Computed values

Calculations on interstitial O in ZnSnAsP (I212121) with the study of a defect (r2SCAN, against HSE06's band edges) yield a defect formation energy at mid-gap under the most favorable growth conditions of 1.47 eV and an interstitial formation energy at mid-gap (elemental reference) of -1.71 eV.

With DFT (r2SCAN), we obtain for Cd1 Cu1 Ga1 S3(100) surface (Cm) (remark: may be polar) a surface formation energy of 0.59 J/m2.

Calculations on P2 Sc3 (Pnma) with r2SCAN+rVV10 yield a ρ of 3.48 g/cm3, an energy above the lowest-energy combination of other phases of -22 meV/atom, an atomisation energy per atom of 5.39 eV/atom and a N(EF) of 0.51 per eV per atom.

With DFT (r2SCAN), we obtain for D022 VNi₃(111) surface (spin polarization neglected) a work function Φ of 4.62 eV.